Calculated properties

Crystal, Space group, Case, Method, Remark, Result
a-SiO2 slab with 4.1 surface OH per nm², -, "inhibitor layer of HCOOH (bound by HCOOH + OH* → CHO2* + H2O), surface cell area 1.45 nm²", rev-vdW-DF2//r2SCAN+rVV10, r2SCAN+rVV10 missed its lab check on layers' densities and losses; one patch of a glass that a learned potential made; the slab has a lower form, "ΔE per molecule added, θ = 0 → 0.7 nm⁻² -0.04 eV; ΔE per molecule added, θ = 0.7 → 1.4 nm⁻² 0.24 eV; ΔE per molecule added, θ = 1.4 → 2.1 nm⁻² 0.29 eV; ΔE per molecule added, θ = 2.1 → 2.8 nm⁻² 0.34 eV; ΔE per molecule added, θ = 2.8 → 3.4 nm⁻² 0.38 eV"
bare Ir(111), -, "surface Ir atom (bonded to 9 Ir, and to Ge of the adsorbate; 0.1 Å above the adsorbate-free surface's top heavy atom) beside reacted GeCl4 (split into Cl3Ge (on Ir) and Cl (on Ir)), coverage 0.98 per nm²", PBEsol ΔSCF on r2SCAN+rVV10 geometries, "its lab check passed, but had no case like this; other products may be lower", "Ir 4f7/2 core-level binding energy (CLBE, Fermi-level reference, aligned to one measured peak) 60.62 eV; binding energy offset of the iridium 4f7/2 photoemission peak from the substrate's own peak -0.19 eV"
reduced-density amorphous InGaZnO4 (ρ = 5.53 g cm⁻³), -, "Zn atom (bonded to 4 O; 2.50 Å from the defect) at interstitial H (charge -1; as a hydroxyl; nearest metals Zn at 2.5 Å, Zn at 2.5 Å, In at 2.6 Å, Ga at 2.7 Å and Ga at 2.9 Å)", HSE06 on r2SCAN geometries, "such values missed their lab check; a learned potential made the glass; metals trap two of the electrons, and in HSE06 such forms are almost never as stable as charge +1", nuclear quadrupole coupling constant C_Q of ⁶⁷Zn -15.4 MHz
gaseous NMe3, -, name: trimethylamine, PBE0-D3(BJ)//ωB97X-D3(BJ), -, first vertical ionization energy 8.29 eV; adiabatic ionization energy 7.56 eV
O_i in a supercell of m-HfO2(010) between W(110) electrode slabs, -, "located in the electrode at a distance of 2.5 Å from interface #1, areal concentration 9.4×10¹³ cm⁻²", HSE06 hybrid DFT, one site in one model; only its sign was checked against measurements, "change in electron barrier height, ΔΦB,n (positive = higher EWF) 0.03 eV"
diamond cubic Si, Fd-3m, interstitial Ti (Ti_i), HSE06 hybrid DFT, a lower state may be missing; this method missed its lab check on levels, ZPL (h⁺ capture at q = 0) 0.96 eV; relaxation energy for hole capture in charge state 0 0.05 eV; photoluminescence peak energy for radiative recombination of a valence-band hole with the defect in charge state 0 0.91 eV; emission FWHM at 300 K for hole capture in charge state 0 0.12 eV
amorphous In-Ga-Zn oxide (In:Ga:Zn = 3:1:2), -, "O vacancy (charge +1; the missing O was bonded to 3 In and 1 Zn; nearest metals Zn at 1.7 Å, In at 2.1 Å, In at 2.4 Å, In at 2.7 Å and In at 3.4 Å)", HSE06 on r2SCAN geometries, not checked against measurements; a learned potential made the glass; it may ionize in a larger cell; this form is never the stable one in HSE06, "standard deviation of the complete electron paramagnetic resonance line shape from hyperfine coupling to indium, gallium and hydrogen nuclei 360.3 mT; overall ESR hyperfine broadening from In, Ga and H nuclei (standard deviation σ, single dominant nucleus excluded) 22.9 mT; participation ratio (PR) of the spin density as a fraction of a roughly 170-atom cell 0.045"
Si2ON2, Cmc21, Re dopant on a Si site (ReSi), r2SCAN with HSE06 band edges, -, "ZPL position for electron capture by a center of charge +1 3.76 eV; reorganisation energy λ for electron capture by a centre of charge +1 0.75 eV; ⟨ħω⟩ (e⁻ capture, initial q = +1) 99 meV; lower bound on the HR factor for electron capture at charge +1 7.6; classical energy barrier to non-radiative electron capture by the defect in charge state +1 3.00 eV; emission linewidth at 300 K for electron capture by the +1 charge state 0.66 eV"
an intermediate of the gas-phase ligand exchange Rh(cod)Cp + Al(CH3)3 → Rh(CH3)(cod) + Al(CH3)2Cp, -, "singlet, with both the old and the new bonds; cod: 1,5-cyclooctadiene", ωB97X-D3(BJ), -, Rh-C bond length (bond that breaks during the reaction) 2.30 Å; Mayer bond order (MBO) of the Rh–C bond cleaved during the reaction 0.72; Al-C bond length (bond that breaks during the reaction) 2.13 Å; Mayer bond order (MBO) of the Al–C bond cleaved during the reaction 0.54; Rh-C bond distance (bond that forms during the reaction) 2.19 Å; Rh-C Mayer bond order (bond formed by the reaction) 0.59
GaEt3 adsorbed on bare β-Ga2O3(010), -, "coverage 0.73 per nm², reacted: split into GaC4H10 (on O) and C2H5 (on Ga), 1 Ga-C bond opened", r2SCAN+rVV10, "not checked against measurements; the surface is metastable, as it has a lower form; other products may be lower", "energy of reactive adsorption from the gas phase, negative for exothermic adsorption -3.91 eV"
β-Si3N4, P63/m, "C–P defect pair (CN–PSi), charge -1, spin 1/2, on the N site with 3 Si at a mean 1.74 Å, about Cs symmetry, nucleus: Si with 4 N at 1.68 to 1.74 Å, 3.0 Å from the atom with the most spin, mean of 2 alike", HSE06 hybrid DFT, this charge is never the stable one; the isotropic part lacks core polarization, weakest principal silicon-29 hyperfine coupling -82.9 MHz; ²⁹Si A-tensor principal component of second-largest magnitude -83.8 MHz; largest-magnitude principal component of A(²⁹Si) -103 MHz
wurtzite ZnO, -, "Cu–N defect pair (CuZn–NO), charge +2, spin 1, about Cs symmetry, nucleus: O with 1 Cu at 1.85 Å and 3 Zn at 1.96 to 2.00 Å, 2.99 Å from the atom with the most spin, mean of 2 alike", HSE06 hybrid DFT, -, ¹⁷O HFC principal value Aii (lowest in magnitude) -4.45 MHz; ¹⁷O HFC principal value Aii (second largest in magnitude) -4.62 MHz; largest-magnitude principal value of the ¹⁷O hyperfine tensor -24.6 MHz; A_iso^core(¹⁷O) 5.18 MHz